Calculated properties

Formula; Case; Method; Remark; Solution energy (taking up α-cristobalite and giving off monoclinic HfO2) [eV per Si]
m-Hf0.5Zr0.5O2 (001) slab in vacuum (P21/c, 6 cation layers); Hf and Zr in alternate planes, 2×1 cell, bare, doped with 1 Si for Hf per 53 Å² cell, dopants in the middle layers; PBEsol on r2SCAN+rVV10 geometries; not checked against measurements; 1.257